DFT results

Li$_{2}$Hf$_{2}$IrPtAlSn [No. 24] by hybrid DFT (HSE06) => calculated band gap 1.6 eV
Rb2GeF6 [Fdd2] by DD-RSH-CAM with spin-orbit coupling => calculated band gap 10.4 eV
BaLa$_{2}$Ga$_{2}$As$_{4}$ [No. 7] by DFT (r2SCAN) => calculated band gap 0.3 eV
FeTiSnO$_{6}$ [No. 14] by r2SCAN+U+rVV10 => calculated band gap 1.2 eV
NbVS$_{3}$ [No. 187] by r2SCAN+rVV10 => calculated band gap 0.0 eV
Ge$_{2}$IrO$_{6}$ [No. 113] by DFT (r2SCAN) => calculated band gap 0.0 eV
BaHfSe3 [Pnma] by r2SCANh => calculated band gap 1.2 eV
Zn$_{3}$Al$_{2}$Si$_{3}$P$_{8}$ [No. 217] by LAK => calculated band gap 1.8 eV